SrCa in P4/mmm by DFT-PBE (remark: doubtful) → direction-averaged Drude plasma frequency 2.919 eV
Co3Ru in Pm-3m by DFT-PBE → direction-averaged Drude plasma frequency 6.412 eV, direction-averaged ρλ 4.488 10⁻¹⁶ Ω m², mixing energy relative to Co and Ru in the Fm3̄m structure 122.5 meV per atom, Poisson's ratio ν_H in the Hill approximation 0.261, isotropic aggregate V_P 6.048 km s⁻¹, polycrystalline shear wave velocity 3.439 km s⁻¹
L10 CuNi by DFT-PBE → direction-averaged Drude plasma frequency 5.648 eV, Drude plasma frequency for light polarized in the basal plane 5.901 eV, free-carrier plasma energy in the c direction 5.105 eV, direction-averaged ρλ 6.813 10⁻¹⁶ Ω m², basal-plane ρλ 6.042 10⁻¹⁶ Ω m², bulk resistivity × MFP, c direction 9.148 10⁻¹⁶ Ω m²